According to ωB97M-V//ωB97X-D3(BJ), the gas-phase dissociation Si(NH2)(OMe)2⁻ → Si(OMe)2 + NH2⁻ (remark: not checked against measurements) has a fragmentation energy at 0 K of 2.95 eV.
According to RPBE on rescaled r²SCAN geometries, sulfur trapped by the aluminum vacancy in IrAl (Pm3̄m) (S with 6 Ir and 2 Al neighbors) (remark: not checked against measurements; the real crystal is probably full of vacancies, unlike this ideal one; the small cell strains the interstitial, raising its energy) has an Eb of interstitial S to the vacancy (no ZPE, Eb > 0 for attraction) of 3.01 eV and a vacancy trap binding energy for the sulfur interstitial (attraction positive, r2SCAN ZPVE included) of 3.04 eV.
According to HSE06, NbPS (Immm) (structure optimized with r2SCAN, axes chosen so that c > b > a) has a (ρ₀λ)_a, constant mean free path of 22.3 ×10⁻¹⁶ Ω m², a resistivity–mean free path product for transport along b, constant-λ approximation of 21.5 ×10⁻¹⁶ Ω m², a product of bulk resistivity and electron mean free path for current along c, with constant mean free path of 79.0 ×10⁻¹⁶ Ω m² and a resistivity scaling figure of merit ρλ (constant-λ approximation, from orientation-averaged σ) of 28.8 ×10⁻¹⁶ Ω m².
At the PBE0-D3(BJ)//ωB97X-D3(BJ) level, the gas-phase dissociative electron attachment e⁻ + GaMe(Me-amd) → Ga(Me-amd) + CH3⁻ (Me-amd: N,N'-dimethylacetamidinato) (remark: not checked against measurements) shows a 0 K thermochemical limit for the reaction of 1.40 eV.
According to r²SCAN with HSE06 band edges, W on Si's site in GeSi3 (P-4m2) (an ordered alloy, on the 1c site with 4 Si neighbours at a mean 2.36 Å, in the growth that favours it most, with chemical potentials relative to the elements of -0.93 eV for W and 0 eV for Si) (remark: the defect may not keep this charge in a larger cell; not checked against measurements) has a formation energy (charge -2, Fermi level at VBM) of 6.48 eV.
At the rev-vdW-DF2//r²SCAN+rVV10 level, the reaction Zr(NMe2)4 → C8H23N4Zr* + H* (by C-H scission; Zr(NMe2)4 = tetrakis(dimethylamido)zirconium) at a full inhibitor layer of (dimethylamino)trimethylsilane (bound by SiMe3(NMe2) → SiC5H14N* + ½ H2; 2.0 per nm²) on clean W(110) (slab cell with a surface area of 1.48 nm²) (remark: not checked against measurements; a product has no bond to the surface, and might desorb; the inhibitors move aside, over an unknown barrier) shows a reaction energy before product desorption, relative to the separated reactants of 0.34 eV.
According to rev-vdW-DF2, CCHCH₂CCCH₂CH₂CO adsorbed on the Ru (0001) facet has a net QTAIM charge on the adsorbate of -1.26 e, a work function change upon adsorption at one adsorbate per 1.02 nm² of -0.91 eV and a highest harmonic vibrational frequency of the adsorbate of 3054 cm-1.
At the r²SCAN+rVV10 level, tetragonal (P42/nmc) Hf0.5Zr0.5O2 with Ge on 3.12% of the cation sites and uncompensated vacancies on 1.56% of the O sites (stress-free, one quasi-random Zr16Hf15GeO63 cell) (remark: not checked against measurements; the tetragonal cell is distorted, and is tetragonal only on average) shows a pseudocubic lattice parameter, shortest axis of 5.072 Å, a bpc (apc ≤ bpc ≤ cpc) of 5.076 Å and a max(apc, bpc, cpc) of 5.191 Å.